First-principles data

Q: What does r²SCAN give for LiCuAl2S4 (I-4)?
A: The volume is 18.9 Å³/atom.

Task: estimate the r²SCAN result for tetragonal TiPt2In (P4/mmm, tetragonal) (on the lattice of ScPt2In).
Answer: in-plane ρλ product 13.16 10⁻¹⁶ Ω m² and ρ × λ parallel to the c axis 15.78 10⁻¹⁶ Ω m²

Task: estimate the r²SCAN result for NbPt (P2/m).
Answer: average Pt-site bond length (12 nearest neighbors) 2.840 Å

Q: What does HLE16 give for tetragonal CaCu2SiO4 (I-42m, tetragonal)?
A: The one-third of the trace of the high-frequency dielectric tensor is 3.323 and the orientationally averaged refractive index in the long-wavelength limit is 1.823.

Q: What does PET-OMat-S (machine-learned potential) give for ZrV4Mo3 (P4/mmm) (remark: without LO-TO splitting)?
A: The highest-frequency Γ mode without LO–TO splitting is 265 cm-1.

Task: estimate the SevenNet-0 (machine-learned potential) result for tetragonal Hg3ZnSe4 (I-42m, tetragonal).
Answer: formation energy from the elements -0.33 eV/atom

Task: estimate the MACE-MPA-0 (machine-learned potential) result for tetragonal Cu2ZnZrSe4 (I-42m, tetragonal).
Answer: Hill-averaged shear modulus G_H 9.58 GPa, E_VRH 27.20 GPa, elastic modulus C11 66.88 GPa, elastic modulus C12 53.54 GPa, elastic modulus C13 49.05 GPa and elastic modulus C33 66.82 GPa

Task: estimate the PBEsol result for rhombohedral NaGeSb (R3m, rhombohedral) (remark: without LO-TO splitting).
Answer: highest-frequency Γ mode without LO–TO splitting 219 cm-1

Q: What does HSE06 give for trigonal ZrTi2Pd3Si3 (P3m1, trigonal)?
A: The computed bandgap is 1.08 eV.

Q: What does rVV10 give for monoclinic PbBrI (C2/m, monoclinic)?
A: The softest optical mode frequency at q = 0 (negative if unstable) is 21.23 cm-1.

Task: estimate the HSE06 result for monoclinic Cd3Ga3Bi3SeS2 (Cm, monoclinic).
Answer: volume 29.3 Å³/atom

Task: estimate the r²SCAN+SOC result for tetragonal ZrV3N4 (I4/mmm, tetragonal).
Answer: formation energy from the elements -1.25 eV/atom

Task: estimate the PBEsol result for tetragonal TaCuAl4 (P4/mmm, tetragonal).
Answer: ρ × λ parallel to the c axis 11.49 10⁻¹⁶ Ω m²

Task: estimate the HSE06 result for tetragonal ScFeGa5 (P4/mmm, tetragonal).
Answer: volume 15.9 Å³/atom

Q: What does MACE-MPA-0+D3(BJ) (machine-learned potential) give for trigonal Sc2SSeH2 (P-3m1, trigonal)?
A: The volume is 13.2 Å³/atom.

Task: estimate the r²SCAN+rVV10 result for orthorhombic SiTe (Cmc21, orthorhombic).
Answer: cell length a 3.840 Å, unit-cell edge length b 14.72 Å, lattice parameter c 4.065 Å, ρ 4.500 g cm⁻³ and mean distance to the closest neighbouring atom 2.454 Å